Computed values

formula, case, method, remark, transition level above valence band of Al0.25Ga0.75N (+1/0) [eV]
Ga_Si defect near the interface of SiO2 with the polar faces of Al0.25Ga0.75N, "1.2 Å into the amorphous SiO2 from interface 2, the N face, (000-1), of Al0.25Ga0.75N against SiO2, at a site bonded to 1 N + 3 O", HISS, one site in one model; a metastable level in HSE06; includes a wider rearrangement of the stack; involves a charge at which the stack's own anions bond to each other; the same calculation in HSE06 missed its lab check, 2.53
Si_Ga defect near the interface of Si3N4 with the polar faces of Al0.25Ga0.75N, "3.2 Å into the Al0.25Ga0.75N from interface 1, the metal face, (0001), of Al0.25Ga0.75N against Si3N4", HSE, one site in one model; this method missed its lab check, 3.69
Ga replacing Al near the interface between an Al2O3 overlayer and Al0.25Ga0.75N(0001), "1.2 Å into the amorphous Al2O3 from interface 2, the N face, (000-1), of Al0.25Ga0.75N against Al2O3, at a site bonded to 1 N + 4 O", TASK, one site in one model; one charge is only metastable; the same calculation in HSE06 missed its lab check, -0.30